First-principles data

Cr2TiTe6 in C2/m, (20-1) slab, terminated by 2 Te over Te / r2SCAN+rVV10 / E_cleav 24.5 meV/Å^2 / directionally averaged tensile surface stress 0.4 N/m
CsSbPo2 in P21/c, Po vacancy, site 4e at 0.14 0.76 0.54, in the growth that favours it most / r2SCAN+rVV10 with HSE06 band edges / formation energy (EF = Eg/2) 0.76 eV
SrSn2As2 in R-3m, (0001) surface, ending in Sn over As / r2SCAN+rVV10 / directionally averaged tensile surface stress 1.1 N/m
HfAl2Ge in I4/mmm, (112) slab, terminated by HfAl2Ge over HfAl2Ge / r²SCAN / surface energy per unit area 1.09 J m-2